When thermal ALD of RhAl on Al/Rh-terminated RhAl(110) from Rh(C2H4)2Cp, then Al(N(CH3)2)3, then H2 (doses: 10 Pa for 2 s then 100 Pa for 10 s then 100 Pa for 10 s, with 5 s purges) is calculated with a mean-field microkinetic model on RPBE//rev-vdW-DF2 (worse than guessing on published processes) (remark: this model missed its lab check; the model has no sink for the precursor's carbon, so any that stays limits growth; no growth of RhAl, with solid AlN favoured; that may be false, as this functional puts deposition too far uphill), the net Al GPC at 200 °C is 0.00 atoms/nm² and the net Rh GPC at 200 °C is 0.00 atoms/nm².
We ran a mean-field microkinetic model on RPBE//rev-vdW-DF2 (worse than guessing on published processes) on thermal ALD of Al3Ta on Al-terminated Al3Ta(110) from Ta(N(CH3)2)5, then Al(N(CH3)2)3, then H2 (doses: 10 Pa for 2 s then 100 Pa for 10 s then 100 Pa for 10 s, with 5 s purges) (remark: this model missed its lab check; the model has no sink for the precursor's carbon, so any that stays limits growth; no growth of Al3Ta; that may be false, as this functional puts deposition too far uphill; the co-reactant alone keeps depositing its own metal; not yet steady) and found that its net Al GPC at 300 °C is 0.49 atoms/nm² and its net Ta GPC at 300 °C is 0.00 atoms/nm².
We ran a mean-field microkinetic model on optB88-vdW//rev-vdW-DF2 (worse than guessing on published processes) on thermal ALD of CoAl on Al/Co-terminated CoAl(110) from Co(Me-amd)2, then Al(CH3)3, then H2 (doses: 10 Pa for 2 s then 100 Pa for 10 s then 100 Pa for 10 s, with 5 s purges, Me-amd: N,N'-dimethylacetamidinate) (remark: this model missed its lab check; the model has no sink for the precursor's carbon, so any that stays limits growth; self-limited growth, with solid AlN favoured) and found that its net Al GPC at 200 °C is 0.34 atoms/nm², its net Co GPC at 200 °C is 0.34 atoms/nm², its net Al GPC at 300 °C is 4.3 atoms/nm² and its net Co GPC at 300 °C is 3.4 atoms/nm².
When the Al3Ti film grown by thermal ALD from successive TiI4, AlCl3 and H2 exposures, in that order, on Al-terminated Al3Ti(110) (doses: 10 Pa for 2 s then 100 Pa for 10 s then 100 Pa for 10 s, with 5 s purges) is calculated with a mean-field microkinetic model on r2SCAN+rVV10//rev-vdW-DF2 (worse than guessing on published processes) (remark: this model missed its lab check; saturation is unsure, as dense layers rebuild the surface; no growth of Al3Ti; that may be false, as this functional puts deposition too far uphill; the outcome rests on a by-product's vapour pressure, which is very unsure), the net Al GPC at 200 °C is -0.024 atoms/nm² and the net Ti GPC at 200 °C is -0.0079 atoms/nm².
When thermal ALD of TiAl on Al-terminated γ-TiAl(110) from Ti(CH3CH(CH3)O)4, then AlH3(N(CH3)3) (doses: 10 Pa for 2 s then 100 Pa for 10 s, with 5 s purges) is calculated with a mean-field microkinetic model on RPBE//rev-vdW-DF2 (worse than guessing on published processes) (remark: this model missed its lab check; the model has no sink for the precursor's carbon, so any that stays limits growth; saturation is unsure, as dense layers rebuild the surface; the cycles deposit an excess of the co-reactant's metal; the co-reactant alone keeps depositing its own metal), the net Al GPC at 300 °C is 17 atoms/nm², the net Ti GPC at 300 °C is 0.00 atoms/nm², the net Al GPC at 400 °C is 570 atoms/nm² and the net Ti GPC at 400 °C is 0.00 atoms/nm².
We ran a mean-field microkinetic model on optB88-vdW//rev-vdW-DF2 (worse than guessing on published processes) on thermal ALD of RuAl on Al-terminated RuAl(100) from Ru(Me-amd)2(CO)2, then Al(CH3)2Cl, then H2 (doses: 10 Pa for 2 s then 100 Pa for 10 s then 100 Pa for 10 s, with 5 s purges, Me-amd: N,N'-dimethylacetamidinate) (remark: this model missed its lab check; depends on steps whose barriers are unknown; growth from the precursor alone may be false; the precursor already loosens a ligand as it lands; the model has no sink for the precursor's carbon, so any that stays limits growth; no growth of RuAl, with solid AlN favoured; that may be false, as this functional puts deposition too far uphill) and found that its net Al GPC at 300 °C is 0.00 atoms/nm² and its net Ru GPC at 300 °C is 0.00 atoms/nm².
When thermal ALD of NiAl on Al/Ni-terminated NiAl(110) from NiCp(NO), then AlH3(N(CH3)3) (doses: 10 Pa for 2 s then 100 Pa for 10 s, with 5 s purges) is calculated with a mean-field microkinetic model on rev-vdW-DF2 (worse than guessing on published processes) (remark: this model missed its lab check; the model has no sink for the precursor's carbon, so any that stays limits growth; saturation is unsure, as dense layers rebuild the surface; the cycles deposit an excess of the co-reactant's metal, with solid Al2O3 favoured; the co-reactant alone keeps depositing its own metal), the net Al GPC at 200 °C is 1.3e+07 atoms/nm² and the net Ni GPC at 200 °C is 0.00 atoms/nm².
When thermal IrAl ALD (substrate: Al/Ir-terminated IrAl(110), pulse sequence: Ir(CH2CHCH2)(CO)3, Al(N(CH3)2)3, H2) (doses: 10 Pa for 2 s then 100 Pa for 10 s then 100 Pa for 10 s, with 5 s purges) is calculated with a mean-field microkinetic model on optB88-vdW//rev-vdW-DF2 (worse than guessing on published processes) (remark: this model missed its lab check; growth from the precursor alone may be false; the model has no sink for the precursor's carbon, so any that stays limits growth; self-limited growth, off the film's composition; the amount may depend on the film's assumed reach), the net Al GPC at 400 °C is 19 atoms/nm² and the net Ir GPC at 400 °C is 9.2 atoms/nm².
When Al3Sc thermal ALD on Al/Sc-terminated Al3Sc(111) using ScBr3 followed by AlH3(N(CH3)3) (doses: 10 Pa for 2 s then 100 Pa for 10 s, with 5 s purges) is calculated with a mean-field microkinetic model on r2SCAN+rVV10//rev-vdW-DF2 (worse than guessing on published processes) (remark: this model missed its lab check; saturation is unsure, as dense layers rebuild the surface; the cycles deposit an excess of the co-reactant's metal; the co-reactant alone keeps depositing its own metal), the net Al GPC at 400 °C is 1.1e+07 atoms/nm² and the net Sc GPC at 400 °C is 0.033 atoms/nm².
When thermal ALD of CuAl2 on Al-terminated θ-CuAl2(001) from Cu(dmap)2, then Al(CH3)3 (doses: 10 Pa for 2 s then 100 Pa for 10 s, with 5 s purges, dmap: 1-dimethylamino-2-propoxide) is calculated with a mean-field microkinetic model on rev-vdW-DF2 (worse than guessing on published processes) (remark: this model missed its lab check; the precursor already loosens a ligand as it lands; the model has no sink for the precursor's carbon, so any that stays limits growth; saturation is unsure, as dense layers rebuild the surface; self-limited growth, off the film's composition, with solid Al2O3 favoured), the net Al GPC at 300 °C is 0.26 atoms/nm² and the net Cu GPC at 300 °C is 0.58 atoms/nm².